Formula  Symmetry  System  Method  Result
Hf₃TiN₂  Amm2, No. 38  under uniaxial strain of +2.4% in the [001] direction  GGA-PBEsol  longest N–X distance (X = first-shell neighbor) 2.259 angstrom; average lateral strain -0.454 %
AlB₃N₄  Pmm2, No. 25  2 GPa  rev-vdW-DF2  longest N–X distance (X = first-shell neighbor) 1.584 angstrom; volumetric strain -5.003 %
GaB₅N₄P₂  Amm2, No. 38  1.5 GPa  PBE+D3(BJ)  longest N–X distance (X = first-shell neighbor) 1.588 angstrom; volumetric strain -4.414 %
MgGa₂GeN₄  Pmm2, No. 25  +2% biaxial strain parallel to (001)  GGA-PBEsol  longest N–X distance (X = first-shell neighbor) 2.112 angstrom; relative change in the (001) interplanar spacing -2.417 %
ZrNb₂N₃  Immm, No. 71  -  GGA-PBE  longest N–X distance (X = first-shell neighbor) 2.305 angstrom
Nb₂Ti₂CN₃  Cmmm, No. 65  under uniaxial strain of -0.75% in the [001] direction  GGA-PBEsol  longest N–X distance (X = first-shell neighbor) 2.230 angstrom; average lateral strain 0.223 %
GeSi5N8  Pm  +3% biaxial strain in the (001) plane  GGA-PBEsol  longest N–X distance (X = first-shell neighbor) 1.855 angstrom; relative change in the (001) interplanar spacing -2.264 %
CsReN₂F₂  C2/c, No. 15  under uniaxial strain of +2% in the [100] direction  GGA-PBEsol  longest N–X distance (X = first-shell neighbor) 1.744 angstrom; average lateral strain -0.381 %
Ga₃AlN₂AsP  Cm, No. 8  +0.75% biaxial strain parallel to (010)  DFT-LDA  longest N–X distance (X = first-shell neighbor) 2.050 angstrom; relative change in the (010) interplanar spacing -0.617 %
Ca₄GeN₄  P2₁/c, No. 14  +3% biaxial strain parallel to (010)  r²SCAN  longest N–X distance (X = first-shell neighbor) 1.959 angstrom; relative change in the (010) interplanar spacing -1.430 %
YSc₃Al₂N₆  C2, No. 5  +1% biaxial strain parallel to (001)  GGA-PBE  longest N–X distance (X = first-shell neighbor) 2.356 angstrom; relative change in the (001) interplanar spacing -0.405 %
AlBN₂  Pmmn, No. 59  6 GPa  rev-vdW-DF2  longest N–X distance (X = first-shell neighbor) 1.535 angstrom; volumetric strain -8.733 %